Calculated properties

Compound  Symmetry  Functional  Remark  Formation energy referenced to the Cmcm phases of TlI and TlCl [meV per atom]
monoclinic Tl2ICl  Pm  LDA (VWN)  doubtful: it includes the strain energy of another functional's geometry  43.34